Simulation summary

Cu6NbO8 (001) surface [#97]
functional: r2SCAN meta-GGA
surface energy: 0.55 J/m2

Cu6HfWTe4Se4 [F-43m], (100) surface
functional: r2SCAN meta-GGA
surface energy: 0.38 J/m2

Re3B4 (0001) surface [#194]
functional: DFT (PBEsol)
surface energy: 3.69 J/m2

BaCa7Mn15BeP16 (10-1) surface [#8]
functional: r2SCAN meta-GGA
remark: may be polar
surface energy: 1.08 J/m2

Pb2HfO6 (101) surface [#136]
functional: r2SCAN meta-GGA
surface energy: 1.15 J/m2

Nb3WOs [R-3m], (11-23) surface
functional: r2SCAN meta-GGA
surface energy: 3.10 J/m2

Sc2WAl3 (113) surface [#63]
functional: r2SCAN meta-GGA
surface energy: 1.80 J/m2

ordered AgAlTe0.5S1.5 (001) surface [#5]
functional: r2SCAN meta-GGA
surface energy: 0.38 J/m2

Rb2HfO3 (311) surface [#63]
functional: r2SCAN meta-GGA
remark: perhaps lowered by a distortion
surface energy: 0.54 J/m2

beta-CsBiS2 (20-1) surface
functional: r2SCAN meta-GGA
surface energy: 0.22 J/m2

TiBeGe (20-23) surface [#194]
functional: r2SCAN meta-GGA
surface energy: 1.77 J/m2

NaCu6Ta8O24 (100) surface [#200]
functional: r2SCAN meta-GGA
surface energy: 1.15 J/m2

PbO (lead(II) oxide) [#15], (10-1) slab
functional: r2SCAN meta-GGA
surface energy: 0.22 J/m2

PaHf2O2N3 [Cmcm], (100) surface
functional: r2SCAN meta-GGA
surface energy: 1.25 J/m2

SrCaCu2Al [Imm2], (011) surface
functional: r2SCAN meta-GGA
surface energy: 0.66 J/m2

Sc5Ge4Se14 [C2/m], (001) surface
functional: r2SCAN+rVV10
surface energy: 0.14 J/m2

B3S3Cl3 (11-20) surface [#176]
functional: r2SCAN+rVV10
surface energy: 0.11 J/m2

LiCuGa2O4 [Pc], (010) surface
functional: r2SCAN meta-GGA
surface energy: 1.13 J/m2

BaTa2O6 [P-31m], (11-22) surface
functional: r2SCAN meta-GGA
surface energy: 0.72 J/m2

Nb20C15O4 (001) surface [#10]
functional: r2SCAN meta-GGA
surface energy: 0.07 J/m2

Mg3Co (0001) surface [#185]
functional: r2SCAN meta-GGA
surface energy: 0.94 J/m2

AgCuZnSiS4 [Pna21], (310) surface
functional: r2SCAN meta-GGA
remark: perhaps lowered by a distortion
surface energy: 0.39 J/m2

Fe3CoAlSi3 (02-21) surface [#146]
functional: r2SCAN meta-GGA
surface energy: 2.22 J/m2

defect chalcopyrite zinc aluminum telluride (102) surface
functional: r2SCAN+rVV10
surface energy: 0.57 J/m2

NiPd3Si4 (016) surface [#11], no spin
functional: r2SCAN meta-GGA
surface energy: 1.40 J/m2

Cs2TiTe3 (110) surface [#63]
functional: r2SCAN+rVV10
remark: perhaps lowered by a distortion
surface energy: 0.27 J/m2

HfNiGe [F-43m], (100) surface, no spin
functional: r2SCAN+rVV10
surface energy: 2.53 J/m2

Ba3GaN3 (11-1) surface [#12]
functional: r2SCAN meta-GGA
surface energy: 0.47 J/m2

Ag8InAl6MoF32 [P-1], (101) surface
functional: r2SCAN meta-GGA
remark: perhaps lowered by a distortion
surface energy: 0.57 J/m2

La3Lu3MoSn2 (11-21) surface [#189]
functional: r2SCAN meta-GGA
surface energy: 1.08 J/m2

ordered Hg0.5Cd0.5Te (100) surface [#122]
functional: r2SCAN+rVV10
surface energy: 0.33 J/m2

Nb3C2Se2 (0001) surface [#186]
functional: r2SCAN+rVV10
surface energy: 0.21 J/m2